{"compound": "Ni at the Rh(111)/TiN(111) coincidence interface with Ti-terminated TiN", "system": "one solute atom per 1.00 nm², matched at 16:13 surface cells, rotated by 13.9°, TiN strained by -0.4% and -0.4%", "method": "RPBE", "remark": "not checked against measurements; an idealized interface, with no sites tried inside the TiN", "minimum segregation energy over all sites, relative to a substitutional site in bulk Rh (negative if bound) [eV]": -0.13}
{"compound": "Ni at the Σ11 (113)[1-10] symmetric tilt grain boundary of fcc Rh", "system": "one solute atom per 0.84 nm²", "method": "RPBE", "remark": "the same calculation in r2SCAN missed its lab check", "minimum segregation energy over all sites, relative to a substitutional site in bulk Rh (negative if bound) [eV]": -0.08}
{"compound": "Mg at the coincidence interface of Rh(111) with Al-terminated α-Al2O3(0001)", "system": "substituting on the most open Rh site, one solute atom per 0.75 nm², matched at 3:1 surface cells, rotated by 30°, Al2O3 strained by -2.2% and -2.2%", "method": "DFT-r2SCAN", "remark": "not checked against measurements; an idealized interface, with no sites tried inside the Al2O3; the cell's two interfaces act on each other across the thin layer; a lower structure may exist; a lower, rearranged form isn't counted; the host has moments that may be an artifact", "impurity segregation energy with respect to the substitutional position in bulk Rh (negative = attractive) [eV]": -0.31}
{"compound": "Si segregant at the O-terminated Rh(111)/SiO2(0001) coincidence interface (SiO2 as α-quartz)", "system": "substituting for Rh 0.9 Å from the interface plane, one solute atom per 0.81 nm², matched at 13:4 surface cells, rotated by 13.9°, SiO2 strained by -1.5% and -1.5%", "method": "DFT-r2SCAN", "remark": "not checked against measurements; an idealized interface, with no sites tried inside the SiO2; a lower, rearranged form isn't counted", "impurity segregation energy with respect to the substitutional position in bulk Rh (negative = attractive) [eV]": -1.19}
{"compound": "Mn at the Rh/β-Si3N4 coincidence phase boundary, (111) plane of Rh against (0001) plane of β-Si3N4", "system": "substituting for Rh 0.8 Å from the interface plane, one solute atom per 1.56 nm², matched at 25:3 surface cells, rotated by 30°, Si3N4 strained by 2% and 2%", "method": "DFT-r2SCAN", "remark": "not checked against measurements; an idealized interface, with no sites tried inside the Si3N4", "impurity segregation energy with respect to the substitutional position in bulk Rh (negative = attractive) [eV]": -0.34}
{"compound": "interfacial Ti in the Rh(111)/Ta-TaN(0001) coincidence interface (Ta-terminated TaN, WC structure type)", "system": "substituting for Rh 3.3 Å from the interface plane, one solute atom per 1.00 nm², matched at 16:13 surface cells, rotated by 13.9°, TaN strained by 1.5% and 1.5%", "method": "DFT-r2SCAN", "remark": "not checked against measurements; an idealized interface, with no sites tried inside the TaN", "impurity segregation energy with respect to the substitutional position in bulk Rh (negative = attractive) [eV]": 0.26}